First-principles data

Compound & Symmetry & System & Method & Remark & Result \\
\hline
Ga7AlAs2Sb6 & Pm & +0.8% biaxial strain in the (001) plane & DFT-PBEsol & - & energy relative to the unstrained cell 0.800 meV/atom; mean in-plane stress, positive in tension 0.613 GPa \\
VNbZnO₆ & No. 8 & under uniaxial strain of -1% in the [100] direction & PET-OMat-S (machine-learned potential) & - & energy relative to the unstrained cell 0.440 meV/atom; uniaxial stress, positive in tension -1.143 GPa \\
Sn₄Pd & No. 68 & (001) biaxial strain, ε = +3% & PET-OMAD-S (machine-learned potential) & - & energy relative to the unstrained cell 11.75 meV/atom; mean in-plane stress, positive in tension 2.567 GPa \\
TiWO₄ & No. 109 & (001) biaxial strain, ε = +2.4% & DFT-PBEsol & - & energy relative to the unstrained cell 14.62 meV/atom; mean in-plane stress, positive in tension 9.041 GPa \\
CuAlCo₅ & No. 107 & (001) biaxial strain, ε = -0.8% & EAM (force field) & doubtful: it relaxed to a cell whose proportions differ from the given one's by over 8% & energy relative to the unstrained cell 0.556 meV/atom; mean in-plane stress, positive in tension -0.945 GPa \\
Lu3AlO6 & Cmc21 & +3.6% biaxial strain in the (100) plane, other dimensions held & PET-OMAD-S (machine-learned potential) & - & energy relative to the unstrained cell 22.96 meV/atom; mean in-plane stress, positive in tension 7.211 GPa \\
pyrite-type PbO2 & Pa-3 & +1% uniaxial strain along [111] & DFT (LDA) & - & energy relative to the unstrained cell 0.658 meV/atom; uniaxial stress, positive in tension 1.917 GPa \\
Pb2CdSnS4 & P4mm & +1% biaxial strain in the (001) plane & BEEF-vdW & - & energy relative to the unstrained cell 1.665 meV/atom; mean in-plane stress, positive in tension 1.105 GPa \\